DFT results

compound, case, theory, remark, ⁷¹Ga quadrupolar coupling constant C_Q [MHz]
low-density a-InGaZnO₄ model with ρ = 5.24 g·cm⁻³, "Ga atom (bonded to 4 O at 1.81 to 1.86 Å), quenched, defect-free, sample ID 4", LAK on r²SCAN geometries, such values missed their lab check; a learned potential made the glass, 16.1